Q: What does the study of a defect in HSE06 (with r2SCAN+rVV10's lattice and size correction) give for a Sb dopant on a Ge site (Sb_Ge) in ordered GeSe0.875S0.125 (#2)?
A: The EC − ED (HSE06) is 0.14 eV and the HSE06 ionization energy of the deepest defect level, measured from the nearer band edge is 0.14 eV.

Q: What does the study of a defect in HSE06 (with r2SCAN+rVV10's lattice and size correction) give for a Ti dopant on a Cd site (Ti_Cd) in CdAlSbS (#160)?
A: The EC − ED (HSE06) is 0.82 eV and the HSE06 ionization energy of the deepest defect level, measured from the nearer band edge is 0.27 eV.

Task: estimate the a hydrogen-like model (on r2SCAN+rVV10's band mass) result for a Cl dopant on a Se site (Cl_Se) in skippenite (Bi2TeSe2) (#166) (remark: a hydrogen-like estimate).
Answer: EC − ED (HSE06) 0.00 eV and HSE06 ionization energy of the deepest defect level, measured from the nearer band edge 0.00 eV

Q: What does a hydrogen-like model (on r2SCAN's band mass) give for an As dopant on a Ge site (As_Ge) in Ga2GeS (#122) (remark: a hydrogen-like estimate)?
A: The EC − ED (HSE06) is 0.01 eV and the HSE06 ionization energy of the deepest defect level, measured from the nearer band edge is 0.01 eV.

Task: estimate the the study of a defect in HSE06 (with r2SCAN's lattice and size correction) result for a Zr dopant on a Nb site (Zr_Nb) in Li2TaNbO6 (#146).
Answer: EC − ED (HSE06) 4.05 eV, acceptor transition level of the defect above the valence band maximum (HSE06) 1.10 eV and HSE06 ionization energy of the deepest defect level, measured from the nearer band edge 1.10 eV

Q: What does the study of a defect in HSE06 (with r2SCAN's lattice and size correction) give for a Nb dopant on a W site (Nb_W) in WO3 (#62)?
A: The EC − ED (HSE06) is 2.06 eV, the acceptor transition level of the defect above the valence band maximum (HSE06) is 1.04 eV and the HSE06 ionization energy of the deepest defect level, measured from the nearer band edge is 1.04 eV.

Task: estimate the the study of a defect in HSE06 (with r2SCAN's lattice and size correction) result for a Zn dopant on a Bi site (Zn_Bi) in Ca2Bi2O5 (#2).
Answer: EC − ED (HSE06) 2.66 eV, acceptor transition level of the defect above the valence band maximum (HSE06) 1.23 eV and HSE06 ionization energy of the deepest defect level, measured from the nearer band edge 1.23 eV

Q: What does the study of a defect in HSE06 (with r2SCAN+rVV10's lattice and size correction) give for a Br dopant on a S site (Br_S) in MoS2 (#194)?
A: The EC − ED (HSE06) is 0.54 eV and the HSE06 ionization energy of the deepest defect level, measured from the nearer band edge is 0.54 eV.

Task: estimate the the study of a defect in HSE06 (with r2SCAN's lattice and size correction) result for a vanadium dopant on a Zr site in Zr2ON2 (#12).
Answer: EC − ED (HSE06) 1.27 eV, acceptor transition level of the defect above the valence band maximum (HSE06) 2.11 eV and HSE06 ionization energy of the deepest defect level, measured from the nearer band edge 1.27 eV

Q: What does the study of a defect in HSE06 (with r2SCAN+rVV10's lattice and size correction) give for a Ti dopant on a Bi site (Ti_Bi) in Bi2Te3 (#166)?
A: The EC − ED (HSE06) is 0.57 eV and the HSE06 ionization energy of the deepest defect level, measured from the nearer band edge is 0.29 eV.

Task: estimate the the study of a defect in HSE06 (with r2SCAN+rVV10's lattice and size correction) result for a Rh dopant on a Mg site (Rh_Mg) in MgZn2Te3 (#9).
Answer: EC − ED (HSE06) 2.55 eV, acceptor transition level of the defect above the valence band maximum (HSE06) 1.41 eV and HSE06 ionization energy of the deepest defect level, measured from the nearer band edge 1.18 eV

Task: estimate the the study of a defect in HSE06 (with r2SCAN+rVV10's lattice and size correction) result for Ti on Bi's site in BiSbSe3 (Pnma).
Answer: EC − ED (HSE06) 0.78 eV and HSE06 ionization energy of the deepest defect level, measured from the nearer band edge 0.65 eV